According to PBE, VTaSe4 [P-6m2] (-3% biaxial strain in the (0001) plane, other dimensions held) has a magnetic moment per atom of 0.1 μ_B/atom.

According to PBE, Ca3 Co3 Cu5 Sn4 [Cc, monoclinic] has a magnetic moment per atom of 0.0 μ_B/atom.

At the LDA+U level, Cu1 Ni2 O3 [I4/mmm, tetragonal] shows a magnetic moment per atom of 0.6 μ_B/atom.

According to SCAN, Fe2 K1 Sb2 [I4/mmm, tetragonal] has a magnetic moment per atom of 0.9 μ_B/atom.

At the PBEsol level, Pb2HfRuO6 [P4/mmm] shows a magnetic moment per atom of 0.1 μ_B/atom.

According to PBE, A-type Pr$_2$O$_3$ [P-3m1, trigonal] (+2% biaxial strain in the (10-10) plane) has a magnetic moment per atom of 0.8 μ_B/atom.

At the LDA (VWN) level, Fe1 La2 O6 Sc1 [R-3, rhombohedral] (+3% uniaxial strain along [0001]) shows a magnetic moment per atom of 0.5 μ_B/atom.

At the PBE level, Co2 Rh1 Ru1 [C2/m, monoclinic] (+2% biaxial strain in the (100) plane, other dimensions held) shows a magnetic moment per atom of 0.9 μ_B/atom.

According to MS2, C5 Cr4 Nb1 [R-3m, rhombohedral] has a magnetic moment per atom of 0.7 μ_B/atom.

At the PBE level, Mo1 N2 Ti1 [P3m1, trigonal] (-3% biaxial strain in the (0001) plane, other dimensions held) shows a magnetic moment per atom of 0.0 μ_B/atom.

At the PBE+D3(BJ) level, V2SSe2 [P-3m1] (at 2 GPa) (remark: doubtful: the run may have ended in a false, metastable or unconverged electronic or spin state) shows a magnetic moment per atom of 0.8 μ_B/atom.

According to WC, Ti2Nb3CrN6 [Cm] has a magnetic moment per atom of 0.2 μ_B/atom.

According to AM05, Co3 Mn1 Ni1 [R3m, rhombohedral] (at 2 GPa) has a magnetic moment per atom of 0.8 μ_B/atom.

According to PBE, ZrMn$_2$ Laves phase has a magnetic moment per atom of 0.4 μ_B/atom.

At the PBE level, Co2 Cu1 Ge2 [Pmma, orthorhombic] shows a magnetic moment per atom of 0.1 μ_B/atom.

According to PBEsol, Mg1 O4 Ti2 [Fd-3m, cubic] has a magnetic moment per atom of 0.0 μ_B/atom.